Calculated properties

Formula	Symmetry	Method	Result
FeZnAl2	P4/mmm	r2SCAN	PDOS(EF) of iron 3d orbitals per eV per atom of Fe 0.45; PDOS(EF) of zinc 3d orbitals per eV per atom of Zn 0.010; PDOS(EF) of aluminum 3p orbitals per eV per atom of Al 0.14
Ca2Y3Se6	C2/m	r2SCAN+rVV10	PDOS(EF) of calcium 3d orbitals per eV per atom of Ca 0.23; PDOS(EF) of yttrium 4d orbitals per eV per atom of Y 0.60; PDOS(EF) of selenium 4p orbitals per eV per atom of Se 0.040
Ca3Ni4Sn4	I-43m	r2SCAN	PDOS(EF) of calcium 3d orbitals per eV per atom of Ca 0.33; PDOS(EF) of nickel 3d orbitals per eV per atom of Ni 0.87; PDOS(EF) of tin 5s orbitals per eV per atom of Sn 0.025; PDOS(EF) of tin 5p orbitals per eV per atom of Sn 0.47
Tl2ZnV3F12	C2/m	r2SCAN+U	PDOS(EF) of thallium 6s orbitals per eV per atom of Tl 0.00; PDOS(EF) of thallium 6p orbitals per eV per atom of Tl 0.008; PDOS(EF) of zinc 3d orbitals per eV per atom of Zn 0.001; PDOS(EF) of vanadium 3d orbitals per eV per atom of V 0.72; PDOS(EF) of fluorine 2p orbitals per eV per atom of F 0.019
scandium monoxide	P63/mmc	r2SCAN	PDOS(EF) of scandium 3d orbitals per eV per atom of Sc 0.51; PDOS(EF) of oxygen 2p orbitals per eV per atom of O 0.045
Sc4Pt5In	P4/mmm	r2SCAN	PDOS(EF) of scandium 3d orbitals per eV per atom of Sc 0.43; PDOS(EF) of platinum 5d orbitals per eV per atom of Pt 0.22; PDOS(EF) of indium 5s orbitals per eV per atom of In 0.077; PDOS(EF) of indium 5p orbitals per eV per atom of In 0.34
La6Al3Se14	P3	r2SCAN+rVV10	PDOS(EF) of lanthanum 5d orbitals per eV per atom of La 0.045; PDOS(EF) of lanthanum 4f orbitals per eV per atom of La 0.042; PDOS(EF) of aluminum 3p orbitals per eV per atom of Al 0.023; PDOS(EF) of selenium 4p orbitals per eV per atom of Se 0.49
Hf6MnSb2	P-62m	r2SCAN	PDOS(EF) of hafnium 5d orbitals per eV per atom of Hf 0.48; PDOS(EF) of manganese 3d orbitals per eV per atom of Mn 0.49; PDOS(EF) of antimony 5s orbitals per eV per atom of Sb 0.004; PDOS(EF) of antimony 5p orbitals per eV per atom of Sb 0.042
LaRh2Bi	R-3m	r2SCAN	PDOS(EF) of lanthanum 5d orbitals per eV per atom of La 0.43; PDOS(EF) of lanthanum 4f orbitals per eV per atom of La 0.076; PDOS(EF) of rhodium 4d orbitals per eV per atom of Rh 0.68; PDOS(EF) of bismuth 6s orbitals per eV per atom of Bi 0.016; PDOS(EF) of bismuth 6p orbitals per eV per atom of Bi 0.52
Gd3Ni6Al2	Im-3m	r2SCAN	PDOS(EF) of gadolinium 5d orbitals per eV per atom of Gd 0.47; PDOS(EF) of gadolinium 4f orbitals per eV per atom of Gd 0.013; PDOS(EF) of nickel 3d orbitals per eV per atom of Ni 0.24; PDOS(EF) of aluminum 3p orbitals per eV per atom of Al 0.37
Rh5ZnGa4	P4/mmm	r2SCAN	PDOS(EF) of rhodium 4d orbitals per eV per atom of Rh 0.23; PDOS(EF) of zinc 3d orbitals per eV per atom of Zn 0.008; PDOS(EF) of gallium 4s orbitals per eV per atom of Ga 0.038; PDOS(EF) of gallium 4p orbitals per eV per atom of Ga 0.088
V6Fe7	R-3m	r2SCAN	PDOS(EF) of vanadium 3d orbitals per eV per atom of V 1.04; PDOS(EF) of iron 3d orbitals per eV per atom of Fe 0.53
Mg8In2Sn	C2/m	r2SCAN	PDOS(EF) of indium 5s orbitals per eV per atom of In 0.088; PDOS(EF) of indium 5p orbitals per eV per atom of In 0.50; PDOS(EF) of tin 5s orbitals per eV per atom of Sn 0.047; PDOS(EF) of tin 5p orbitals per eV per atom of Sn 0.40
Ba6NSe2I3	C2/m	r2SCAN+rVV10	PDOS(EF) of barium 5d orbitals per eV per atom of Ba 0.82; PDOS(EF) of nitrogen 2p orbitals per eV per atom of N 0.033; PDOS(EF) of selenium 4p orbitals per eV per atom of Se 0.044; PDOS(EF) of iodine 5p orbitals per eV per atom of I 0.040
La3CoGe	P21/m	r2SCAN	PDOS(EF) of lanthanum 5d orbitals per eV per atom of La 0.94; PDOS(EF) of lanthanum 4f orbitals per eV per atom of La 0.087; PDOS(EF) of cobalt 3d orbitals per eV per atom of Co 0.59; PDOS(EF) of germanium 4s orbitals per eV per atom of Ge 0.024; PDOS(EF) of germanium 4p orbitals per eV per atom of Ge 0.23
La2Zn3GaAl4	P-4m2	r2SCAN	PDOS(EF) of lanthanum 5d orbitals per eV per atom of La 0.38; PDOS(EF) of lanthanum 4f orbitals per eV per atom of La 0.096; PDOS(EF) of zinc 3d orbitals per eV per atom of Zn 0.009; PDOS(EF) of gallium 4s orbitals per eV per atom of Ga 0.049; PDOS(EF) of gallium 4p orbitals per eV per atom of Ga 0.15; PDOS(EF) of aluminum 3p orbitals per eV per atom of Al 0.20